Calculated properties

K₁₅N₁₆O₁₆BrF₃₂ (P1)
functional: r²SCANh
formation energy: -1.36 eV per atom